First-principles data

According to HSE06, C_O-H complex near the a-Al2O3/a-InGa3Zn2O8 interface (depth in a-InGa3Zn2O8 = 1.0 Å, relative to interface 1) (remark: one site in one model; a nearby site is lower; a lower state of another sort isn't counted; includes a wider rearrangement of the stack; an unsure charge correction; the passivant doesn't stay bonded at the defect; not checked against measurements) has a detachment energy of hydrogen as a free atom, with the charge state staying at +4 of 2.59 eV.

According to PBEsol on r²SCAN geometries, Mn at an interstitial site (Mn_i) in RhSi (rhodium silicide) [Pnma] (remark: not checked against measurements) has a solution energy of Mn relative to bulk Mn of 2.80 eV.

At the HSE06 ΔSCF on r²SCAN+rVV10 geometries level, an O atom (in C3H11AlNO3; bonded to O and Al; accepting an H bond from O) of the adsorbed product of the step O-AlH2(NMe3)* + O3 → O-AlH(NMe3)(OOOH)* (earlier: AlH3(NMe3) binds at O-H and loses H as H2) on α-cristobalite SiO2(101) slab with single (Q3) silanols at a coverage of 4.9 nm⁻² (surface coverage 0.61 nm⁻²) (remark: not checked against measurements; the product may have lower forms; less sure, as electrons probably drifted into a level that the hole pulls down) shows an O 1s binding energy minus that of O bonded to O in gaseous O3 of -2.74 eV.

At the r²SCAN ΔSCF level, an O atom (of a hydroxyl; neighbours Zn at 2.02 Å (which has 4 O), In at 2.19 Å (5 O), In at 2.35 Å (6 O); H at 0.988 Å; 0.99 Å from the defect) at two interstitial H from a split H2 (charge 0; as one H on metal and a hydroxyl; the metals nearest to either H are In at 1.8 Å, Zn at 2.3 Å, In at 2.6 Å, In at 2.8 Å and In at 3.2 Å) in amorphous InZnO_x (In/Zn = 5/1) (remark: a learned potential made the glass) shows an O 1s XPS binding energy shift vs. the mean over O atoms in the defect-free film of 1.08 eV.

According to r²SCAN-D4//ωB97X-D3(BJ), the gas-phase oxygen transfer Rh(hfac)(CO) + N2O → RhO(hfac)(CO) + N2 (hfac: hexafluoroacetylacetonate) (remark: the same calculation in ωB97M-V missed its lab check on transition metals' reaction enthalpies) has a reaction enthalpy ΔHr (298 K) of -142.5 kJ mol⁻¹.

At the binary-encounter-Bethe (BEB) theory on G0W0 levels//ωB97X-D3(BJ) level, gaseous NClBr2 (name: dibromochloroamine) (remark: not checked against measurements) shows a rate coefficient for ionization by electron impact (Maxwell–Boltzmann distribution, k_BT_e = 2 eV) of 3.7e-16 m³/s, a rate coefficient for ionization by electron impact (Maxwell–Boltzmann distribution, k_BT_e = 3 eV) of 3.1e-15 m³/s, a rate coefficient for ionization by electron impact (Maxwell–Boltzmann distribution, k_BT_e = 5 eV) of 2e-14 m³/s and a rate coefficient for ionization by electron impact (Maxwell–Boltzmann distribution, k_BT_e = 10 eV) of 1e-13 m³/s.

At the optB88-vdW//rev-vdW-DF2 level, the reaction Ru(PhEt)(chd)* + O* → Ru(chd)* + cyclo[C(CH2CH3)CH(O)CHCHCHCH]* on Ru(10-15) precovered with 5.9 O per nm² (1.69 nm² cell, PhEt: ethylbenzene, chd: 1,3-cyclohexadiene) (remark: the same calculation in rev-vdW-DF2 missed its lab check on clean surfaces' barriers; a bond is so stretched that an adsorbate may be little more than its pieces; the layer rearranges into a higher form than its reference, and a lower one may exist; the search may have missed a lower arrangement of the layer; the barrier may be too low, as DFT didn't follow the whole path; only an estimate, as no saddle converged) shows a barrier height from the separately adsorbed reactants of 1.35 eV.

At the PBEsol on rescaled r²SCAN geometries level, cleavage on the (0001) plane of MoP [P-6m2] (WC-type structure, cut between atomic planes 1.59 Å apart, with P outermost on one side and Mo on the other, reconstructed in a cell of 6.47 × 6.47 Å at 60°) (remark: not checked against measurements) shows a relaxed work of separation W_sep for the lowest-energy structure found with r2SCAN (both surfaces combined) of 5.34 J/m².

According to TASK on r²SCAN geometries, the 4H polytype of SiC (P6₃mc) with selenium substituted for 6.25% of its silicon atoms (3.0×10²¹ dopants per cm³) (neutral dopants periodically arranged on quasi-cubic sites (4 C neighbors, Cs symmetry), undoped lattice constants from r2SCAN, SOC omitted) (remark: not checked against measurements; another form is close in energy, and other methods may prefer it) has a calculated mean height above the valence band edge of the impurity band in the forbidden gap of 1.71 eV, a calculated in-gap impurity band minimum (energy above the VBM) of 0.46 eV, a calculated energy above the VBM of the top of the impurity band in the bandgap of 2.36 eV, a degree of filling of the impurity band in the forbidden gap of 100 %, a Se site-projected character of the impurity band (IB) within the bandgap of 29 % and an in-gap IB weight on the NN atoms of Se of 44 %.

At the HSE06 on r²SCAN+rVV10 geometries level, polar orthorhombic (Pca21) HfO2 with Y on 12.5% of the cation sites and compensating vacancies on 3.12% of the O sites (-2% biaxial strain relative to the polar phase's (001) plane, lowest-energy orientation for this phase, one Hf28Y4O62 SQS cell) (remark: not checked against measurements) shows a top of the occupied states relative to that of the polar orthorhombic Pca2_1 film, anion-aligned of -0.11 eV and a CBM position referenced to the CBM of the polar Pca21 film, using anion alignment of -0.21 eV.

At the CCSD(T)//ωB97X-D3(BJ) level, the reaction AlCl(NiPr2)(g) + e⁻ → AlCl(g) + NiPr2⁻(g) (remark: not checked against measurements) shows a 0 K thermochemical limit for the reaction of 1.04 eV.

At the r²SCAN-D4/SMD//B3LYP-D4 level, Sc–N bond cleavage in Sc(OH)F(H2O)-NHSc(OH)2(H2O) (a cluster model of ScN) by HCl in aqueous solution (extra explicit H2O: 3, etchant: 1 mol/L, preassociated, pathway: metal binds incoming ligand first) (remark: this method missed its lab check; includes the metal's uptake of water; the metal may hold too few waters; forms with a further bridge, which can be much lower, were left out) shows a relative Gibbs energy of the pre-reactive complex (25 °C, separated reactants as zero) of -119.7 kJ mol⁻¹, an activation free energy from the separated reactants to the first transition state (Sc–Cl bond formation) at 25 °C of -85.9 kJ mol⁻¹, a ΔG(separated reactants → intermediate) at 25 °C, with the bond still intact and a new ligand other than water on the metal of -123.8 kJ mol⁻¹, a Gibbs free energy of TS2 (Sc–N bond cleavage with H transfer) relative to the separated reactants at 25 °C of -79.3 kJ mol⁻¹ and a free energy of the product complex with respect to the isolated reactants at 25 °C of -181.2 kJ mol⁻¹.

According to LAK on r²SCAN geometries, an O atom (bonded to 1 Ga and 3 Zn; 2.71 Å from the defect) at interstitial H (charge -1; as H on metal; nearest metals Zn at 1.7 Å, Zn at 1.8 Å, Zn at 2.9 Å, Zn at 3.0 Å and Ga at 3.1 Å) in amorphous GaZnO_x (Ga/Zn = 1/5) (remark: such values missed their lab check; a learned potential made the glass; usually not the lowest form at this charge) has a ¹⁷O QCC (C_Q) of 3.03 MHz.

At the r²SCAN+rVV10 level, La in place of Hf at the 180° domain wall on (010) in polar orthorhombic (Pca21) Hf0.5Zr0.5O2 (with the tetragonal pattern kept and the polar layers in register, cations ordered in planes that alternate along c, at -1% biaxial strain across the polar axis, charge -1, defect at (0, 0, 0) of the non-polar parent's cell, one defect per 53 Å² of wall) (remark: not checked against measurements; the wall slides freely from some places; the wall is held partway through a step, so it depends on the defects' spacing; uncorrected for its images' field, which can attract the wall) shows an Eb to the domain wall (positive if attractive) of 0.326 eV.

At the HSE06 ΔSCF on r²SCAN+rVV10 geometries level, a surface Zn atom (bonded to 3 F and O, and to F of the adsorbate; 1.2 Å below the adsorbate-free surface's top heavy atom) beside reacted NF3 (split into NO (with O from the slab, with no bond to the surface) and 3 × F (on Zn)) on fluorinated ZnO(10-10) surface of wurtzite, 11.9 F per nm² (surface coverage 0.75 nm⁻²) (remark: its lab check passed, but had no case like this; the surface is metastable, as it has a lower form; other products may be lower) shows an EB(Zn 2p3/2) − EB(substrate Zn 2p3/2) of 0.68 eV.

At the HSE06 ΔSCF on r²SCAN+rVV10 geometries level, a C atom (in C2H3O2; bonded to 3 H and C) of reacted acetic acid (split into C2H3O2 (on Y) and H (on O)) on fluorinated bixbyite Y2O3(111) surface (3.1 bridging F/nm²) (surface coverage 0.52 nm⁻²) (remark: its lab check passed, but had no case like this; other products may be lower) shows a C 1s binding energy (referenced to the vacuum level of the adsorbate-free surface, calibrated to one measured line) of 290.46 eV.